First-principles data

α-cristobalite SiO₂(101) surface with 4.9 single silanol groups/nm², reaction O-SiH2(NHtBu)* + NH2 → O-SiH(NHtBu)* + NH3 (hydrogen abstraction by a radical; following O-H* + SiH2(NHtBu)2 → O-SiH2(NHtBu)* + tBuNH2; the grafted Si is bonded to one O of the surface), 1.63 nm² cell by r2SCAN+rVV10 => ε_HOMO of the starting slab relative to the vacuum level -6.45 eV, slab LUMO energy relative to vacuum before the reaction step -1.18 eV, outward dipole change Δμ per cell (TS − initial surface) -0.23 e Å